Calculated properties

formula & symmetry & case & theory & remark & result \\
\hline
diamond cubic Si & - & interstitial Y, charge +2, spin 1/2, about C3v symmetry, nucleus: Si with 4 Si at 2.31 to 2.35 Å, 4.86 Å from the atom with the most spin & DFT-HSE06 & - & net spin on the atom (in its Voronoi cell) 0.000 electrons; net s spin on the atom (in its PAW sphere) 0.002 electrons; net p spin on the atom (in its PAW sphere) -0.001 electrons; net d spin on the atom (in its PAW sphere) 0.001 electrons \\
β-Si$_3$N$_4$ & P6$_3$/m, No. 176 & Ge dopant on a N site, charge 0, spin 1/2, on the N site with 3 Si at a mean 1.73 Å, about C3h symmetry, nucleus: Si with 4 N at 1.71 to 1.74 Å, 4.4 Å from the atom with the most spin, mean of 6 alike & r2SCAN on HSE06 geometries & this charge is never the stable one & net spin on the atom (in its Voronoi cell) 0.002 electrons \\
ZnGaInO$_4$ & P2/m, No. 10 & defect pair of an O self-interstitial and a Si dopant on a Ga site, Ga and Zn ordered in rows, charge 0, spin 1/2, about C1 symmetry, nucleus: In with 6 O at 2.14 to 2.26 Å, 3.59 Å from the atom with the most spin & DD-PBE0 on HSE06 geometries & this charge is never the stable one & net spin on the atom (in its Voronoi cell) 0.000 electrons \\
4H-SiC & P63mc & Mn on Si's site, 4H polytype, charge 0, spin 3/2, on the hexagonal site of Si, about C3v symmetry, nucleus: Si with 4 C at 1.87 to 1.89 Å, 3.12 Å from the atom with the most spin, mean of 3 alike & DD-PBE0 on HSE06 geometries & may be spin-contaminated & net spin on the atom (in its Voronoi cell) 0.023 electrons \\
diamond (C) & - & substitutional Cu, charge -1, spin 1, about C2v symmetry, nucleus: Cu with 8 C at 1.76 to 2.49 Å, part of the defect and with the most spin & DD-PBE0 on HSE06 geometries & - & net spin on the atom (in its Voronoi cell) 0.592 electrons \\
HfSiO$_4$ & I4$_1$/amd, No. 141 & defect pair of a vacant O site and a N dopant on an O site, charge +2, spin 1/2, about Cs symmetry, nucleus: Hf with 6 O at 2.00 to 2.21 Å and 1 N at 2.26 Å, 2.26 Å from the atom with the most spin & DD-PBE0 on HSE06 geometries & - & net spin on the atom (in its Voronoi cell) -0.012 electrons \\
m-HfO$_2$ & - & interstitial Ru, charge +2, spin 1, about Ci symmetry, nucleus: Hf with 7 O at 2.02 to 2.29 Å, 4.73 Å from the atom with the most spin, mean of 2 alike & r2SCAN on HSE06 geometries & the ground state is unsure & net spin on the atom (in its Voronoi cell) 0.006 electrons \\
zinc-blende InP & - & phosphorus–indium divacancy, charge -1, spin 1/2, about C3v symmetry, nucleus: P with 4 In at 2.56 Å, 6.33 Å from the atom with the most spin, mean of 3 alike & DD-PBE0 on HSE06 geometries & this charge is never the stable one & net spin on the atom (in its Voronoi cell) 0.008 electrons \\